With LDA, we obtain for the (100) surface plane of magnesium sesquicarbide (Mg2C3) [C2/m, #12] (14.0 Å film) an ionization potential of 4.3 eV.
With r²SCAN, we obtain for La3AlO [Cmcm] a formation enthalpy of -1.4 eV per atom.
Calculations on a sheet of CaC12 [P6/mmm] (3 layers) with r²SCAN yield an E_vac − EF of 3.5 eV.
With HSE06, we obtain for TiNi3Zn2(10-10) [P-3m1, #164] (3.5 Å film) (remark: doubtful: it includes the strain energy of another functional's geometry) a surface formation energy of 1.9 J/m^2.
With r²SCAN, we obtain for ThIr2Ge2 [P4/nmm, #129] a V/N of 18 Å³ per atom.
Calculations on SrAu2Ge2 [Cmme, #67] with HSEsol yield a DOS within ~0.4 eV of EF of 0.340 states/eV per atom.
Calculations on CoCu [R-3m, #166] with LDA yield a DOS within ~0.4 eV of EF of 0.813 states/eV per atom, a spin polarization ratio near the Fermi energy of -48.06 % and a largest local magnetic moment (spin contribution) of 1.593 Bohr magnetons.
With rMS-RPBEl, we obtain for BaPdInGa(11-20) [R3m, #160] (6.7 Å film) (remark: doubtful) a DOS within ~0.2 eV of EF of 0.710 states/eV per atom.
With r2SCAN+rVV10, we obtain for Na2MnSnSe4 [I-4, #82] (remark: doubtful: it relaxed to a cell whose proportions differ from the given one's by over 8%) a largest local magnetic moment (spin contribution) of 4.388 Bohr magnetons.
With HSE06+D3(BJ), we obtain for Hf at the Ta position (site 1 of 2) in 4Hc-tantalum diselenide (1 in 16) (remark: doubtful: the cells may differ in a second way, such as a distortion that only some of them made, so their differences needn't come from the stated change) a DOS within ~0.4 eV of EF of 0.404 states/eV per atom.
Calculations on a neutral Ba vacancy in BaSrFe2O6 [P4/mmm] (40-atom cell, from the pure elements) with AM05 (remark: doubtful: it includes the strain energy of another functional's geometry) yield an E_f of 8.6 eV.
With HSE06, we obtain for La2CoRhO6(11-20) [R-3, #148] (11.2 Å film) a total magnetic moment per atom of 0.4 μB per atom.